r²SCAN predicts that an O atom (bonded to 3 Ga; 3.75 Å from the defect) at interstitial H (charge -1; as H on metal; nearest metals Zn at 1.7 Å, In at 1.9 Å, Ga at 3.1 Å, Ga at 3.4 Å and Zn at 3.4 Å) in amorphous InGaZnO4 of low density (5.53 g/cm³) (remark: not checked against measurements; a learned potential made the glass; usually not the lowest form at this charge; without the cell's charged background, about 0.2 eV higher per unit of positive charge; with the core hole its sign may differ) has an initial-state contribution to the O 1s binding energy shift from the average over O atoms in the defect-free film of 0.17 eV and an O 1s binding energy shift in the initial-state approximation, relative to the same atom without the defect of -0.24 eV.